Computed values

MgCr₄S₈ [R3m], under uniaxial strain of +4.5% in the [112̄0] direction, other dimensions fixed / PBE / mean NN distance 2.390 Å / d_min(Mg–first shell) 2.517 Å / longest Mg bond length in the first coordination shell 2.628 Å
ordered In₀.₂₅Sc₀.₂₅Al₀.₅N [Cm], at the lattice parameters of InGaAl₂N₄ / PBEsol / mean NN distance 1.910 Å / average distance from the Sc site to its 4 nearest neighbors 2.019 Å
alpha-Si3N4 [P31c], -1.5% biaxial strain in the (11-20) plane, other dimensions held / PBEsol / mean NN distance 1.716 Å / d_min(Si–first shell) 1.707 Å / longest Si bond length in the first coordination shell 1.737 Å
SrCdF₄ [P4/mmm], at the lattice parameters of SrPbF₄ / PBEsol / mean NN distance 2.496 Å / average distance from the Cd site to its 8 nearest neighbors 2.482 Å
ordered InP₀.₅As₀.₅ [P4̄m2], sheared by +3.6% between the [110] and [001] axes / PBEsol / mean NN distance 2.563 Å / d_min(In–first shell) 2.550 Å / longest In bond length in the first coordination shell 2.626 Å
ordered Hf₀.₅Ti₀.₅S₂ [P2/m], sheared by +2.25% between the [010] and [001] axes / PBE+D3(BJ) / mean NN distance 2.444 Å / d_min(S–first shell) 2.430 Å / longest S bond length in the first coordination shell 2.525 Å
WCu [P4/mmm] / PBE / mean NN distance 2.642 Å / lattice constant a 2.642 Å / unit-cell edge length c 4.020 Å / average distance from the Cu site to its 14 nearest neighbors 2.857 Å
PbZnSSe [P3m1], under uniaxial strain of +1.5% in the [11̄00] direction, other dimensions fixed / PBE+D3(BJ) / mean NN distance 2.559 Å / d_min(Se–first shell) 2.767 Å / longest Se bond length in the first coordination shell 2.815 Å
infinite-layer CaCuO₂, +3.6% (001) biaxial strain, out-of-plane dimension fixed / LDA / mean NN distance 2.095 Å / d_min(Ca–first shell) 2.499 Å / longest Ca bond length in the first coordination shell 2.499 Å
ScGa3O6 [R-3], on the lattice of ScIn3O6 / PBE / mean NN distance 2.054 Å / average distance from the Ga site to its 6 nearest neighbors 2.143 Å
ordered In₀.₅Ga₀.₅P [P4̄m2], at the lattice parameters of InGaAs₂ / PBE / mean NN distance 2.553 Å / average distance from the P site to its 4 nearest neighbors 2.586 Å
VSnSe₄ [P3̄m1], at the lattice parameters of TaSnSe₄ / PBE+D3(BJ) / mean NN distance 2.619 Å / average distance from the V site to its 6 nearest neighbors 2.552 Å
WS₂, 2D sheet, in-plane strain: +1%, biaxial / PBE / mean NN distance 2.427 Å / separation of the outermost nuclei along the surface normal 3.124 Å / d_min(S–first shell) 2.427 Å / longest S bond length in the first coordination shell 2.427 Å
ordered Ge₀.₂Si₀.₈ [C2/m], under uniaxial strain of +3% in the [010] direction, other dimensions fixed / PBE / mean NN distance 2.388 Å / d_min(Si–first shell) 2.376 Å / longest Si bond length in the first coordination shell 2.446 Å
ordered Na₀.₅Li₀.₅TaO₃ [R32], under uniaxial strain of +4.5% in the [11̄00] direction, other dimensions fixed / PBE / mean NN distance 2.022 Å / d_min(O–first shell) 1.953 Å / longest O bond length in the first coordination shell 2.413 Å
SnHfS4, sheet / PBEsol / mean NN distance 2.537 Å / separation of the outermost nuclei along the surface normal 2.922 Å / lattice constant a 3.609 Å / b lattice parameter 6.336 Å / average distance from the Hf site to its 6 nearest neighbors 2.543 Å